## β-Si3N4(10-10) termination carrying 4.5 NH2 + 4.5 NH per nm², Cl atom (in Cl3Hf; bonded to Hf) of the adsorbed product of the step N-H* + HfCl4 → N-HfCl3* + HCl, coverage 0.76 × 10¹⁴ cm⁻²
r²SCAN on r²SCAN+rVV10 geometries results
remark: the product may have lower forms
initial-state Bader charge of Cl (no core hole): -0.61 e
Bader charge on core-ionised Cl, counting the hole's positive charge: 0.11 e
Bader electron gain ΔN of the adsorbate in response to core ionization (overestimates the transferred charge): 0.21

## CH2OH adsorbed on N-terminated ε-TaN(10-11)
rev-vdW-DF2 results
adsorbate net charge from Bader charge analysis: -0.46 e
work function shift on adsorption at 1 adsorbate per 1.12 nm²: -0.32 eV
maximum harmonic vibrational wavenumber of the adsorbate: 3438 cm⁻¹

## monolayer GaS on a polar monolayer of α-In2Se3, 2×2 on √3×√3 cells, rotated by 30°, the polar layer strained to fit
r²SCAN+rVV10 results
remark: not checked against measurements
biaxial strain of the α-In2Se3 layer: 2.53 %
magnitude of the electrostatic potential step across a lone α-In2Se3 layer on this lattice: 1.314 V
isotropic in-plane strain imposed on the GaS layer: 0.00 %

## initially bare C-type (bixbyite) In2O3(111) after HF adsorption to a surface coverage of 3.4 per square nanometer, 1.78 nm^2 surface supercell
r²SCAN+rVV10 results
remark: a rebuilt layer, which a real surface needn't reach; from a provisional projection
initial-state average ICOHP of the back bonds to In left unbroken, for surface O that gains 1 added H neighbors: -4.11 eV
average O-In back-bond ICOHP after surface modification (unbroken bonds, surface O with 1 added H): -2.91 eV

## gas-phase reaction RhCl(PF3)2 + HCOOH → Rh(HCOO)(PF3)2 + HCl
transition-state theory with Eckart tunneling on ωB97M-V//ωB97X-D3(BJ) results
remark: this method missed its lab check on rates; overstated, as the saddle lies below the reactants
common logarithm of the high-pressure limiting rate coefficient in cm³ molecule⁻¹ s⁻¹ at 100 °C: -11.2
common logarithm of the high-pressure limiting rate coefficient in cm³ molecule⁻¹ s⁻¹ at 200 °C: -12.0
common logarithm of the high-pressure limiting rate coefficient in cm³ molecule⁻¹ s⁻¹ at 300 °C: -12.5
common logarithm of the high-pressure limiting rate coefficient in cm³ molecule⁻¹ s⁻¹ at 400 °C: -12.9

## atomic H coadsorbed with 7.8 preadsorbed CO per nm² on Ir(111), cell cross-section 1.03 nm^2
rev-vdW-DF2 results
minimum bond length from adsorbed-species hydrogen to surface iridium: 1.60 Å

## m-HfO2, Sc dopant on a Hf site (Sc_Hf), spin state with total moment 2 μB for defect charge +1 and 1 μB for defect charge 0
DD-r²SCAN results
remark: the same atoms are lower as another defect; from an extrapolated curve; such values missed their lab check
structural relaxation energy of the q = +1 state from the atomic positions of the q = 0 state: 1.13 eV
S_HR in charge state +1, from the geometry of charge state 0: 32

## CaCu2Sn2 in C2/m, r2SCAN structure, axes b < c < a
HSE06 + Boltzmann transport with a constant mean free path results
remark: not checked against measurements
transverse ordinary magnetoresistance Δρ/ρ_0 (three-axis mean, B × mean free path = 100 T·nm): 1.2 %
transverse ordinary magnetoresistance Δρ/ρ_0 (three-axis mean, B × mean free path = 1000 T·nm): 33 %
longitudinal Lorentz-force magnetoresistance Δρ/ρ_0 (three-axis mean, B × mean free path = 100 T nm): 0.49 %
longitudinal Lorentz-force magnetoresistance Δρ/ρ_0 (three-axis mean, B × mean free path = 1000 T nm): 14 %

## Al3Zr in I4/mmm, randomly placed interstitial O atoms, D023 structure, 5.8 per 100 lattice sites, atoms at rest, averaged over directions
LDA + Kubo-Greenwood on PBEsol geometries results
remark: not checked against measurements
ρ_0: 140 μΩ-cm
ratio of residual resistivity ρ_0 to defect content: 24 μΩ cm per % of sites

## solid C12H27B (SMILES CC(C)(C)B(C(C)(C)C)C(C)(C)C), molecular crystal, space group P63
rev-vdW-DF2 results
remark: this method missed its lab check on differences between like compounds; melting and decomposition are ignored; this functional's sublimation energies depend on the pseudopotentials
log₁₀[p_vap(0 °C)/Pa]: 0.1
log₁₀[p_vap(25 °C)/Pa]: 1.3
log₁₀[p_vap(50 °C)/Pa]: 2.3
log₁₀[p_vap(100 °C)/Pa]: 4.0
subl. temp. (VP = 1 mmHg): 317 K

## Ru(10-11)-adsorbed BN(C(CH3)(NCH3))(CH3)
rev-vdW-DF2 results
minimum bond length from adsorbed-species boron to surface ruthenium: 2.18 Å
minimum bond length from adsorbed-species nitrogen to surface ruthenium: 2.09 Å
B-N bond length of the adsorbed species: 1.49 Å
length of the longest N-C bond within the adsorbed species: 1.46 Å
d(C–C) in the adsorbate: 1.50 Å

## AlMe3 adsorbed on bare Ge(111), with adatoms and rest atoms (2×2), coverage 0.60 per nm², reacted: split into AlC2H6 (on Ge) and CH3 (on Ge), 1 Al-C bond opened
r²SCAN+rVV10 results
remark: this method missed its lab check; counts from the monomer, though the vapour can be largely dimers; other products may be lower
adsorption energy of the reacted state relative to the gas-phase molecule (negative if exothermic): -1.74 eV